Formula, Space group, System, Method, Result, experiment
LaAgOSe, P4/nmm, -2% strain applied along the [001] axis, HSE, computed minimum direct band gap 2.172 eV; total energy per atom referenced to zero strain 1.597 meV per atom; uniaxial stress σ (positive in tension) -1.257 GPa, -
Ag2Ga2STe3, C2, -, rSCAN, computed minimum direct band gap 0.841 eV, -
Ca2CN2O, R-3m, -, r2SCAN50, computed minimum direct band gap 8.452 eV, -
SnO, Pmn21, +1.2% shear strain between [100] and [001], HSE, computed minimum direct band gap 2.771 eV, unstrained SnO (P4/nmm): smallest direct gap = 2.27 eV
high-pressure clinoenstatite (magnesium metasilicate), C2/c, "(001) biaxial strain, ε = -0.75%", SCAN0, computed minimum direct band gap 7.997 eV, "unstrained MgSiO3 (enstatite, Pbca): band gap = 8.8 eV (300 K, normal-incidence specular reflectance)"
cubic indium(III) nitride, -, -, HSE, computed minimum direct band gap 0.563 eV, "band gap = 0.61 eV (zincblende, direct)"
Sn2Pb2S2TeSe, Pm, -1.2% strain applied along the [100] axis, HSE, computed minimum direct band gap 1.212 eV, -
tetragonal silicon(IV) sulfide, I-42d, -, HSE, computed minimum direct band gap 4.348 eV, -